Computed values

1. HfZr3O8 (I-42m): SevenNet-l3i5 (machine-learned potential) ΔHf -3.4 eV atom⁻¹
2. W₂Ta (Fmmm): MS2 (remark: doubtful: it includes the strain energy of another functional's geometry) ΔHf -0.1 eV atom⁻¹
3. V5P4Br4 (Cm): DFT (PBEsol) (remark: doubtful: it includes the strain energy of another functional's geometry) ΔHf -0.5 eV atom⁻¹
4. Co₂Ge (Pnma), (010) in-plane biaxial strain of -1%: DFT (PBE) density of states within about 0.4 eV of the Fermi energy 1.001 states/eV per atom, electron spin polarization in an energy window around EF -18.56 %, largest atomic spin magnetic moment 0.601 μ_B
5. FePt₆Si (P4/mmm): MACE-MPA-0 (machine-learned potential) bulk modulus B0 243 GPa
6. YScInN3 (P3m1), on the lattice of YScGaN3: DFT (PBEsol) theoretical Eg 1.1 eV
7. Ag₂ClBr (R3̄m): DFT (PBEsol) bulk modulus B0 54 GPa
8. Sc₂YGaN₄ (Pmmm), in the Sc₂InGaN₄ lattice: r2SCAN meta-GGA lowest zone-center optical phonon frequency (negative if imaginary) -28.50 cm-1
9. tetragonal HfO₂, (001) in-plane biaxial strain of +3%: PBE0@PBE theoretical Eg 6.7 eV; vs lab value: unstrained HfO2 (phase not stated): band gap = 5.65 eV (indirect)
10. TiWO₅ (Amm2): MACE-MPA-0 (machine-learned potential) V/N 14 Å^3/atom
11. TiTaHfAl₉ (Fmm2): PET-OMat-S (machine-learned potential) lowest zone-center optical phonon frequency (negative if imaginary) 89.34 cm-1
12. Sr2LaRuO6 (R-3): DFT (PBEsol) (remark: not the ground state) C44 37.48 GPa, largest atomic spin magnetic moment 1.507 μ_B, polycrystalline Poisson's ratio ν (Hill average) 0.353, aggregate compressional wave velocity VP 5.574 km s⁻¹, aggregate shear-wave velocity VS 2.658 km s⁻¹, θD^el 364.9 K
13. In2GaAlN4 (P3m1), -1.6% biaxial strain in the (0001) plane: DFT (PBEsol) V/N 13 Å^3/atom
14. BaCrSb₂ (I4/mmm): DFT (PBE) ΔHf -0.4 eV atom⁻¹
15. AlBN2 (Cm), -1% biaxial strain in the (001) plane: r²SCAN+rVV10 (remark: doubtful) hole conductivity effective mass (directional harmonic mean) 0.925 m_0
16. α-CsCl (Pm-3m): DFT (PBEsol) mean electronic dielectric constant ε∞ 2.974, direction-averaged n(0) 1.724, refractive index difference ne − no 0.000; vs lab value: electronic permittivity = 2.6 (square of refractive index), refractive index = 1.6523 (CsCl type, at 486 nm)
17. AuCuSnBi (P3m1): DFT (PBE) lowest zone-center optical phonon frequency (negative if imaginary) 66.95 cm-1
18. La₂CdMoO₆ (R3̄), (0001) in-plane biaxial strain of -3%: DFT (PBEsol) εzz (z normal to the (0001) plane) 3.644 %
19. ZrPbSi₂O₈ (Imm2), pressure: 5 GPa: PET-OMat-S (machine-learned potential) V/N 11 Å^3/atom
20. Zr₃Al₃C₅ (P6₃/mmc), uniaxial strain ∥ [11̄00]: -0.5%: PET-OMat-S (machine-learned potential) V/N 12 Å^3/atom
21. Lu₄C₂TeSe (R3m), in the In₄C₂TeSe lattice: HSE06 hybrid DFT theoretical Eg^dir 0.630 eV
22. LuScTaNbO8 (P2): DFT (PBEsol) (remark: doubtful) hole conductivity effective mass (directional harmonic mean) 2.148 m_0
23. LiNbO3-type ZnSnO3 (R3c): r2SCAN meta-GGA theoretical Eg 1.8 eV; vs lab value: band gap = 3.4 eV
24. ScCrO3 (P4mm), at 6 GPa: DFT (PBEsol) theoretical Eg 0.0 eV
25. Al₃As₂P (Cmc2₁): PW91 hole conductivity effective mass (directional harmonic mean) 0.343 m_0
26. Ba4Zr3SnO12 (P4/mmm), -2% biaxial strain in the (001) plane: r2SCAN meta-GGA conduction-band effective mass 0.58 m_0
27. La₅Bi₃ (P6₃/mcm): revTPSS (remark: doubtful: it includes the strain energy of another functional's geometry) ΔHf -0.9 eV atom⁻¹
28. Sn₂SSe (Pmm2), uniaxial strain ∥ [010]: -1.5%: r²SCAN+rVV10 strain energy Es 2.758 meV/atom, axial stress under uniaxial loading (tensile positive) -2.299 GPa
29. In₂PSb (P4̄m2): PET-OMat-S (machine-learned potential) V/N 31 Å^3/atom
30. WTeSe, atomically thin sheet: r2SCAN meta-GGA ionization energy 5.0 eV
31. ScZrH4 (R-3m): PET-MAD-S 1.6 (machine-learned potential) ΔHf -0.7 eV atom⁻¹
32. L12 Pt₃Ag (Pm3̄m): DFT-LDA density of states within about 0.2 eV of the Fermi energy 0.849 states/eV per atom